DFT results

formula & space group & functional & remark & net spin moment [μ_B/atom] \\
\hline
Hg5TeSe4 & #119 & r2SCAN & - & 0.00 \\
aluminium monosulfide & #160 & r2SCAN+rVV10 & - & 0.00 \\
MgCuGa & #38 & r2SCAN & - & 0.00 \\
Sc5SbSe4 & #166 & r2SCAN & - & 0.00 \\
Sc3SiTe2 & C2/m & r2SCAN & - & 0.00 \\
Y5Sb3 & #193 & r2SCAN+rVV10 & the magnetic order is undecided & 0.15 \\
titanium monoarsenide & #194 & r2SCAN & - & 0.00 \\
Ti3PtC & #167 & r2SCAN & - & 0.00 \\
TlHf4S8 & #166 & r2SCAN+rVV10 & - & 0.00 \\
CuZn2AlS4 & #121 & HSE06 & - & 0.00 \\
NbSeS & #160 & rev-vdW-DF2 & - & 0.00 \\
anti-Th3P4-type Gd4Sb3 & - & r2SCAN+rVV10 & - & 4.43 \\